First-principles data

At the PET-OMAD-S (machine-learned potential) level, TaMoAs2Cl2 in P-6m2, hexagonal (remark: doubtful: it includes the strain energy of another functional's geometry) shows an E_f of -0.48 eV/atom. According to DFT-PBEsol, ZnS in P6_3mc, hexagonal (initial symmetry P63mc, configuration 1) has an E_f of -0.81 eV/atom. Experiment gives ZnS (phase not stated) a formation enthalpy of -202.9 kJ/mol, or -1.051 eV/atom (298 K). At the SCAN level, MgPbAs2 in P3m1, trigonal shows an E_f of -0.20 eV/atom. At the DFT-PBE level, CdAs in P63/mmc shows an E_f of 0.16 eV/atom. According to MACE-MPA-0+D3(BJ) (machine-learned potential), ordered InTe0.25Se0.25S0.5 in P3m1, trigonal has an E_f of -0.47 eV/atom. At the DFT-PBE level, Ti6Fe16Sn7 in Fm-3m, cubic shows an E_f of 0.06 eV/atom. According to MACE-MPA-0 (machine-learned potential), La2ScAlO6 in P-6m2 has an E_f of -3.44 eV/atom. According to DFT-PBE, PbCaZrHfO6 in F-43m has an E_f of -2.80 eV/atom. According to PET-MAD-S 1.6 (machine-learned potential), PbNbCSn in R3m, rhombohedral (remark: doubtful: it includes the strain energy of another functional's geometry) has an E_f of 0.29 eV/atom. According to DFT-r2SCAN, ordered Sr0.5Ca0.5HfO3 in P4/mmm, tetragonal (remark: doubtful: it includes the strain energy of another functional's geometry) has an E_f of -3.65 eV/atom. At the PET-OMat-S (machine-learned potential) level, YHfFe4 in F-43m, cubic shows an E_f of -0.14 eV/atom. At the DFT (LDA) level, NiAs2O6 in P-31m, trigonal shows an E_f of -1.25 eV/atom. At the DFT-PBE level, ordered Al0.5Ga0.5P0.25As0.75 in Cm, monoclinic (remark: doubtful: it includes the strain energy of another functional's geometry) shows an E_f of -0.44 eV/atom. According to SevenNet-0 (machine-learned potential), Ag2CuSn in Pmm2, orthorhombic has an E_f of 0.02 eV/atom. According to r2SCAN+rVV10, BiSb3Se2Te4 in Pm, monoclinic (remark: doubtful: it includes the strain energy of another functional's geometry) has an E_f of -0.22 eV/atom. At the PBE+D3(BJ) level, WPtS4 in P-6m2, hexagonal shows an E_f of -0.36 eV/atom. At the DFT (LDA) level, Cs2SnBr3I3 in Fmm2, orthorhombic shows an E_f of -1.41 eV/atom. According to DFT (LDA), AlGe2TaO6 in P4/mmm (remark: doubtful: it includes the strain energy of another functional's geometry) has an E_f of -2.34 eV/atom. According to SevenNet-0 (machine-learned potential), CdHfSi2O7 in C2 has an E_f of -2.76 eV/atom. At the DFT-r2SCAN level, GeSn2N4 in Pm, monoclinic (remark: doubtful: it includes the strain energy of another functional's geometry) shows an E_f of 0.14 eV/atom. At the SevenNet-l3i5 (machine-learned potential) level, ZnSn3O4 in P4mm, tetragonal (remark: doubtful: it includes the strain energy of another functional's geometry) shows an E_f of -1.21 eV/atom. According to DFT (LDA), YGa5N6 in P-3m1, trigonal has an E_f of -0.74 eV/atom. According to DFT-PBEsol, YbZrWO6 in P4mm has an E_f of -2.98 eV/atom. According to rev-vdW-DF2, SrGeS2 in Pmc21 has an E_f of -1.38 eV/atom.